First-principles data

DFT (r2SCAN) run on LaMg8Al4 (space group I4/mmm), (310) surface finished: surface energy = 0.90 J/m2
DFT (r2SCAN) run on (221) L12 Ni₃Cu surface finished: surface energy = 2.23 J/m2
DFT (r2SCAN) run on (130) ScTi₄N₆ surface (space group Cmcm) finished: surface energy = 1.57 J/m2
DFT (r2SCAN) run on (100) LaPd₂In₂ surface (space group P2₁/m) finished: surface energy = 1.12 J/m2
DFT (r2SCAN) run on (201) Mg₈Cd₈Te₃Se₁₂S surface (space group C2) finished: surface energy = 0.42 J/m2
r2SCAN+rVV10 run on (310) InSb₂Se surface (space group P4/mmm) finished: surface energy = 0.46 J/m2
DFT (r2SCAN) run on (131) Ca₃C₃Cl₂ surface (space group Cmcm) (remark: may be polar) finished: surface energy = 0.78 J/m2
DFT (r2SCAN) run on (111) Zr₂AlGe surface (space group Amm2) finished: surface energy = 1.67 J/m2
DFT (r2SCAN) run on Ba₃ZnB₅O₁₀(PO₄) (space group Pmn2₁), (102) surface (remark: perhaps lowered by a distortion) finished: surface energy = 0.91 J/m2
r2SCAN+rVV10 run on (112) Pb₅Bi₄ surface (space group C2/m) finished: surface energy = 0.43 J/m2
DFT (r2SCAN) run on YAl2 (space group Fd-3m), (331) surface finished: surface energy = 1.42 J/m2
r2SCAN+rVV10 run on (100) RhSbS surface (space group P2₁3) finished: surface energy = 1.30 J/m2
r2SCAN+rVV10 run on Ca3Bi2O7 (space group Cmc21), (310) surface (remark: perhaps lowered by a distortion) finished: surface energy = 0.87 J/m2
r2SCAN+rVV10 run on (001) YMnSi surface (space group P4/nmm), no spin finished: surface energy = 0.95 J/m2
r2SCAN+rVV10 run on (0001) Ca₃SnSe₄ surface (space group R3̄m) (remark: may be polar) finished: surface energy = 1.77 J/m2
r2SCAN+rVV10 run on (010) AgCdAlTe₃ surface (space group Cm) finished: surface energy = 0.37 J/m2